First-principles data

compound, space group, case, method, result
SnPtS4, P-4m2, [001] axis strained uniaxially by +2%, HSE06, "theoretical smallest direct gap 2.486 eV; energy relative to the unstrained cell 1.973 meV/atom; uniaxial stress, positive in tension 1.264 GPa"
PdIn2Br4Cl2, I4/mmm, -, r2SCAN, volume 29 Å³/atom
Ba2LaTaO6, C2/m, -1% uniaxial strain along [100], PBEsol, "energy relative to the unstrained cell 0.858 meV/atom; uniaxial stress, positive in tension -1.602 GPa"
Ba5Sb2OSe, P4/mmm, -, PBEsol+D3(BJ), formation energy -1.8 eV/atom